- Mg8Rh (I4/mmm): DFT (r2SCAN) C11 58.3 GPa, C12 35.7 GPa, C13 46.1 GPa, C33 60.9 GPa, C44 58.3 GPa, C66 52.0 GPa
- ordered Ba0.5Ca0.5Rh2 (F-43m): DFT (r2SCAN) C11 156 GPa, C12 96.9 GPa, C44 35.4 GPa
- La4BiPS2 (P2/m): r²SCAN+rVV10 C44 59.0 GPa, C55 57.9 GPa, C66 44.0 GPa, C15 -24.5 GPa, C25 22.2 GPa, C35 0.8 GPa
- FeAlO(PO4) (P21/c): r²SCAN+U C44 42.2 GPa, C55 32.6 GPa, C66 47.7 GPa, C15 4.4 GPa, C25 -6.7 GPa, C35 14.3 GPa
- Ag: DFT (r2SCAN) C11 124 GPa, C12 92.6 GPa, C44 44.7 GPa [observed: C11 124 GPa (fcc, 298 K), C12 93 GPa (cubic, single crystal, 298 K, adiabatic), C44 45.4 GPa (fcc, single crystal, 298 K, adiabatic)]
- ordered Ba1.5Sr1.5SbN (P63/mmc): r²SCAN+rVV10 C11 84.5 GPa, C12 18.1 GPa, C13 18.5 GPa, C33 93.1 GPa, C44 30.9 GPa
- La3Ag4Ga2 (C2/m): DFT (r2SCAN) C46 -7.3 GPa
- Er2Ni12P7 (P-6): DFT (r2SCAN) C11 309 GPa, C12 147 GPa, C13 129 GPa, C33 281 GPa, C44 74.1 GPa
- AgGa(IO3)4 (P-1): r²SCAN+rVV10 C11 65.4 GPa, C12 22.8 GPa, C13 37.7 GPa, C22 77.3 GPa, C23 28.1 GPa, C33 107 GPa
- PtC6N4H12Cl2 (P-1): r²SCAN+rVV10 C44 12.9 GPa, C55 8.7 GPa, C66 12.0 GPa, C14 -2.7 GPa, C15 -4.5 GPa, C16 3.9 GPa
- MgZrSb2 (P-3m1): r²SCAN+rVV10 C11 103 GPa, C12 45.4 GPa, C13 49.9 GPa, C33 114 GPa, C44 55.8 GPa, C14 0.5 GPa
- Tm2Fe2Si2C (C2/m): DFT (r2SCAN) C11 187 GPa, C12 94.9 GPa, C13 54.8 GPa, C22 247 GPa, C23 46.9 GPa, C33 205 GPa
- CaLaN4 (C2): DFT (r2SCAN) C44 47.1 GPa, C55 44.0 GPa, C66 32.9 GPa, C15 -32.7 GPa, C25 12.5 GPa, C35 -10.2 GPa
- Bi2Se3 (P21/m): r²SCAN+rVV10 C44 17.3 GPa, C55 12.8 GPa, C66 11.9 GPa, C15 0.5 GPa, C25 1.7 GPa, C35 5.8 GPa
- InNb4Te8 (Imm2): r²SCAN+rVV10 (remark: elastically unstable) C11 94.8 GPa, C12 33.5 GPa, C13 40.2 GPa, C22 111 GPa, C23 44.2 GPa, C33 92.7 GPa
- Tl2Hg2PdCl8 (C2/m): r²SCAN+rVV10 C44 6.2 GPa, C55 11.1 GPa, C66 8.7 GPa, C15 5.5 GPa, C25 1.8 GPa, C35 -1.1 GPa